{"formula": "structurally rearranged fluorine-bearing amorphous HfO2 with 0.8 oxygen atoms per square nanometer each replaced by 2 F", "case": "reaction O(surface) + F2(g) → 2 F(surface) + 1/2 O2(g), lateral cell area of 1.20 nm²", "xc": "rev-vdW-DF2//r2SCAN+rVV10", "remark": "not checked against measurements; one patch of a glass that a learned potential made", "ΔE_r averaged over coverage from 0 to this value [eV]": -4.29}
{"formula": "pseudomorphic Ta on Rh(110)", "xc": "PBEsol", "remark": "the same calculation in r2SCAN+rVV10 missed its lab check on wetting", "differential formation energy per atom of monolayer 1, unstrained bulk metal reference (wetting if negative) [eV]": -0.52, "ΔE_f (ML 2) per atom vs. unstrained bulk metal [eV]": 0.30, "ΔE_f (ML 3) per atom vs. unstrained bulk metal [eV]": 0.22, "excess surface energy of the monolayer-covered substrate over the bare substrate, bulk-metal reference [J m-2]": -0.82, "cohesive energy per atom of the first monolayer on the substrate, including film–substrate bonding, vs. free atoms (positive = bound) [eV]": 9.45, "subsurface burial energy of the first monolayer, per atom (negative if burial is favored) [eV]": -0.96}
{"formula": "amorphous In-Ga-Zn oxide (In:Ga:Zn = 5:1:6)", "case": "O atom (neighbours Zn at 1.98 Å (which has 4 O), Zn at 1.98 Å (4 O), Zn at 2.04 Å (4 O), In at 2.09 Å (5 O); 3.14 Å from the defect) at an O vacancy holding one H (charge +1; as H on metal; the missing O was bonded to 1 In, 1 Ga and 1 Zn; nearest metals Zn at 1.8 Å, Ga at 2.0 Å, In at 2.7 Å, Zn at 3.3 Å and Zn at 3.4 Å)", "xc": "r2SCAN", "remark": "such values missed their lab check; a learned potential made the glass", "C_Q (e²qQ/h) of ¹⁷O [MHz]": 2.25, "η (EFG)": 0.65}
{"formula": "H_i in low-density a-InGaZnO4 (ρ = 5.24 g/cm³)", "case": "site-averaged (n = 5), hydroxyl O bound to 1 Ga and 1 Zn", "xc": "HSE06", "remark": "a learned potential made the glass; not checked against measurements", "minimum activation energy for a single proton jump to another O, charge state +1 [eV]": 0.52}
{"formula": "ZrCp(NMe2)3 adsorbed on Si0.5Ge0.5(100)-(2×1), with one Cl on each dimer atom", "case": "coverage 0.82 per nm², intact", "xc": "r2SCAN+rVV10", "remark": "the gap nearly closes, so it's sensitive to the cell and method; one random arrangement of the alloy", "sum of the net atomic Bader charges over the adsorbate [e]": 0.09, "VL shift upon adsorption [eV]": -0.34}
{"formula": "NbN/o-Hf0.5Zr0.5O2/NbN stack in short circuit ((001)-oriented Pca2_1 film, N-terminated (111) electrodes)", "case": "d = 8 cation planes, ordered cation sublattice, B1-phase NbN strained to be commensurate with the film, one domain, abrupt junctions, P referred to the cubic fluorite parent phase", "xc": "r2SCAN+rVV10", "remark": "not checked against measurements; an electrode reconstructed", "ratio of the out-of-plane polarization in the middle of the film to that of the bulk [%]": 130}
{"formula": "(0001) surface of β-Si3N4 covered by 6.0 NH2 and 6.0 NH per nm²", "case": "reaction N-H* + Ir(acac)3 → N-Ir(acac)2* + Hacac (first ligand exchange), 1.50 nm² slab cell", "xc": "HSE06-D3(BJ)//r2SCAN+rVV10 with a ωB97M-V cluster correction", "remark": "r2SCAN+rVV10 missed its lab check on barriers", "surface reaction barrier from the adsorbed reactant, E_act [eV]": 1.81, "barrier for the back reaction out of an intermediate [eV]": 1.56, "overall kinetic barrier for reaction and desorption (largest cumulative climb between any state and a later one) [eV]": 2.00}
{"formula": "Ru_Al in RuAl(100) (Al termination, depth 2.8 Å)", "xc": "BEEF-vdW on rescaled rev-vdW-DF2 geometries", "remark": "the same calculation in rev-vdW-DF2 missed its lab check on pure metals; magnetic, but relaxed without spin; reference state: magnetic, but relaxed without spin", "segregation energy E_seg with respect to the same type of site at a depth of 5.8 Å (negative if this site is favoured) [eV]": 0.03}
{"formula": "bare Mo(110)", "case": "reaction Mo(CO)6 → Mo(CO)5* + CO*, 1.12 nm² cell, gas at 10 Pa", "xc": "transition-state theory on r2SCAN+rVV10", "remark": "this method missed its lab check on sticking probabilities; a higher saddle may lie on the way", "log k_b (base 10, backward reaction, s⁻¹) at 250 °C": 6.0, "log10 of the reactive sticking probability at 250 °C": 0.0}
{"formula": "SrPtIn2", "sg": "Cmcm", "case": "r2SCAN structure, axes a < c < b", "xc": "HSE06", "average Fermi velocity [×10⁵ m/s]": 7.81}
{"formula": "beta-gallium sesquioxide", "case": "interstitial O paired with an Al-on-Ga substitution, charge -1, spin 1/2, on the Ga site with 6 O at a mean 2.00 Å, about C1 symmetry, nucleus: O with 3 Ga at 1.87 to 1.93 Å and 1 O at 2.13 Å, 2.13 Å from the atom with the most spin", "xc": "HSE06", "remark": "this charge is never the stable one", "p-projected spin magnetization within the atom's PAW sphere [electrons]": 0.145}
{"formula": "wurtzite zinc monoxide", "sg": "P63mc, no. 186", "case": "Au-on-Zn substitution, charge +2, spin 1/2, about Cs symmetry, nucleus: O with 1 Au at 2.03 Å and 3 Zn at 2.04 to 2.10 Å, 3.13 Å from the atom with the most spin", "xc": "r2SCAN on HSE06 geometries", "C_Q(¹⁷O) [MHz]": -7.05, "atomic spin population (Voronoi partitioning) [electrons]": 0.014}
{"formula": "free-standing (001) slab of tetragonal (P42/nmc) ZrO2 with 2 cation layers", "case": "indexed using lattice constants 3.6 × 3.6 × 5.2 Å, uncoated, variable-cell relaxation in plane, as-cut area basis", "xc": "r2SCAN+rVV10", "remark": "not checked against measurements", "surface energy γ (mean of both faces) [J m-2]": 0.98, "energy with respect to the bulk monoclinic (P21/c) phase [meV per cation]": 853.5, "E(parent bulk) − E(monoclinic P21/c bulk) [meV per cation]": 60.9, "absolute difference in E_vac between the top and bottom surfaces [eV]": 0.00}
{"formula": "titanium trialuminide (TiAl3)", "sg": "I4/mmm, no. 139", "case": "Na diffusing by the vacancy mechanism, Al-site substitutional–vacancy pair, vacancy also on the Al site", "xc": "r2SCAN", "remark": "this method missed its lab check; an upper bound", "activation energy for diffusion with a frozen-in vacancy concentration [eV]": 1.11}
{"formula": "W(CO)6* → W(CO)5* + CO* on W(110)", "xc": "r2SCAN+rVV10//rev-vdW-DF2", "remark": "the same calculation in rev-vdW-DF2 missed its lab check; the path may rise further; only an estimate, as no saddle converged", "E_a from the adsorbed reactant [eV]": 0.30, "E_TS − E(gas-phase reactant) [eV]": -0.25}
{"formula": "amorphous In-Ga oxide (In:Ga = 1:5)", "case": "Ga atom (neighbours O at 1.82, 1.83, 1.85 and 1.92 Å; nearest metal Ga at 2.80 Å; 2.62 Å from the defect) at interstitial H (charge +1; as a hydroxyl; nearest metals Ga at 2.4 Å, Ga at 2.6 Å, In at 2.7 Å, Ga at 2.9 Å and Ga at 3.6 Å)", "xc": "r2SCAN", "remark": "not checked against measurements; a learned potential made the glass; without the cell's charged background, about 0.2 eV higher per unit of positive charge; with the core hole its sign may differ", "initial-state chemical shift of the Ga 1s binding energy from its mean in the defect-free film [eV]": 0.17, "change in the atom's initial-state Ga 1s binding energy on introducing the defect [eV]": 0.28}